Calculated properties

Formula	Space group	Functional	Lattice parameter a [Å]	Cell parameter along the c axis [Å]	D$_{calc}$ [g/cm^3]	Average nearest-neighbour interatomic distance [Å]	Shortest bond length from Y to its first coordination sphere [Å]	Longest Y bond length in the first coordination shell [Å]
YIn2AlN4	I4/mmm	PBE	4.732	8.946	6.658	2.162	2.366	2.478